According to rev-vdW-DF2//r2SCAN+rVV10, the reaction ZnEt2 → ZnEt* + Et* (dissociative adsorption) on bare Nb(110) (1.23 nm² cell) (remark: not checked against measurements) has a reactant adsorption energy (negative if bound) of -1.49 eV, a ΔE_rxn from the separated reactants to the product of -2.47 eV and a reaction energy at the most stable site found, from separated reactants to product of -2.52 eV.
According to DD-r2SCAN, the vacancy–Hf complex (V_O–Hf_Y) in cubic yttria (minimum-energy configuration at every charge state) (remark: a doubtful electronic state; not checked against measurements) has a transition level ε(0/1-) measured from the VBM of 6.20 eV, a pressure coefficient of ε(0/-1) − E_V of 28 meV/GPa and a linear pressure coefficient of E_CBM − ε(0/-1) of 1 meV/GPa.